The (010) surface of WInO4 (Cmmm) (14.1 Å film) was studied in PBEsol, where its D(E) averaged from about 0.2 eV below to about 0.2 eV above EF equals 0.479 states/eV per atom.